When Sn replacing In (site 1 of 3) in trigonal ordered In$_{0.75}$Ga$_{0.25}$S [P3m1] (substitution level 1/12) is calculated with PBE+D3(BJ), the substitutional energy is 1.22 eV.
We ran MACE-MPA-0 (machine-learned potential) on Zn replacing Al (4-fold site) in a sheet of CuAl$_2$S$_4$ (substitution level 1/8) and found that its substitutional energy is 0.40 eV.
We ran r²SCAN on Sn replacing P in trigonal ordered InP$_{0.25}$As$_{0.5}$Sb$_{0.25}$ [P3m1] (substitution level 1/4) and found that its substitutional energy is 1.23 eV.
We ran PBE on B substituting for C in Si5C [I-4m2] (1 in 5) (remark: doubtful: it includes the strain energy of another functional's geometry) and found that its substitutional energy is -0.68 eV.
When O substituting for Cl in ZrNCl [R-3m] (1 in 8) is calculated with MACE-MPA-0+D3(BJ) (machine-learned potential), the substitutional energy is -0.47 eV.
We ran PET-OMat-S (machine-learned potential) on Mo replacing Hf in tetragonal HfZr$_2$CN$_2$ [I4mm] (substitution level 1/5) and found that its substitutional energy is 2.87 eV.
We ran PET-OMAD-S (machine-learned potential) on Si replacing As (site 2 of 2) in TiP-type ZrAs (substitution level 1/16) and found that its substitutional energy is 1.07 eV.
We ran MACE-MPA-0 (machine-learned potential) on Fe replacing vanadium in A15 V$_3$Si [Pm$\bar{3}$n] (substitution level 1/24) and found that its substitutional energy is -0.02 eV.
We ran revPBE on S replacing N (site 2 of 7) in rhombohedral Y$_3$Sc$_2$Al$_2$N$_7$ [R3m] (substitution level 1/21) (remark: doubtful: it includes the strain energy of another functional's geometry) and found that its substitutional energy is -0.08 eV.
We ran rev-vdW-DF2 on B substituting for C (next to 3 Ti and 3 Zr) in TiZrCN [R3m] (1 in 8) (remark: doubtful: it includes the strain energy of another functional's geometry) and found that its substitutional energy is 1.04 eV.
When Br replacing S in a sheet of SnS$_2$ (substitution level 1/24) is calculated with PBE+D3(BJ) (remark: doubtful: it includes the strain energy of another functional's geometry), the substitutional energy is -0.29 eV.
When Bi replacing Mg (site 2 of 3) in orthorhombic ordered Mg$_{0.375}$Zn$_{0.625}$O [Imm2] (substitution level 1/6) is calculated with MACE-MPA-0 (machine-learned potential), the substitutional energy is 4.80 eV.
We ran PBE+D3 on I replacing S in trigonal ordered Cd$_{0.5}$Zn$_{0.5}$S$_{0.5}$Se$_{0.5}$ [P3m1] (at a (0001) biaxial strain of -1% (ordered structure's axes), site fraction 1/9) (remark: doubtful: it includes the strain energy of another functional's geometry) and found that its substitutional energy is 1.71 eV.
When In replacing Ti in rutile TiO$_2$ ((001)-oriented, in-plane biaxial strain of +1.2%, 1 of 8 sites doped) is calculated with PET-OMAD-S+D3(BJ) (machine-learned potential), the substitutional energy is 6.21 eV.
When Al replacing Zr in trigonal ZrNbS$_3$Te [P3m1] (substitution level 1/4) is calculated with rev-vdW-DF2 (remark: doubtful: it includes the strain energy of another functional's geometry), the substitutional energy is 0.93 eV.
When Hg replacing Ga (site 1 of 4) in orthorhombic Ga$_6$AsSb$_5$ [Pmm2] (substitution level 1/12) is calculated with PET-OMat-S (machine-learned potential), the substitutional energy is 0.77 eV.
When Si replacing P in rhombohedral Al$_2$NP [R3m] (substitution level 1/7) is calculated with PET-OMat-S (machine-learned potential) (remark: doubtful: it includes the strain energy of another functional's geometry), the substitutional energy is 1.98 eV.
When Pb replacing Li in rhombohedral LiH [R$\bar{3}$m] ((111)-oriented, in-plane biaxial strain of -2.4%, 1 of 16 sites doped) is calculated with r²SCAN (remark: doubtful: it includes the strain energy of another functional's geometry), the substitutional energy is 5.44 eV.
When Bi replacing Cd in cubic CdTe [F$\bar{4}$3m] (substitution level 1/16) is calculated with LDA, the substitutional energy is 2.20 eV.
When substitutional Zn in bcc Fe [Im$\bar{3}$m] (substitution level 1/32) is calculated with SevenNet-0 (machine-learned potential), the substitutional energy is -0.34 eV.
We ran LDA on Bi substituting for Te (site 4 of 8) in WMoTe4 [Pm] (1 in 16) (remark: doubtful: it includes the strain energy of another functional's geometry) and found that its substitutional energy is 0.96 eV.
We ran PBE on Ru replacing Ti in beta-TiCl$_3$ [P6$_3$/mcm] (substitution level 1/6) (remark: doubtful: it includes the strain energy of another functional's geometry) and found that its substitutional energy is 3.95 eV.
When Sb replacing Se in a sheet of HfSe$_2$ (biaxial ε$_∥$ = -0.8%, doping level 1 in 24) is calculated with PBEsol (remark: doubtful), the substitutional energy is 2.45 eV.
We ran MACE-MPA-0 (machine-learned potential) on P replacing Se (6-fold site) in monoclinic Ba$_2$Bi$_2$O$_2$Se$_3$ [C2/m] (substitution level 1/9) and found that its substitutional energy is 1.83 eV.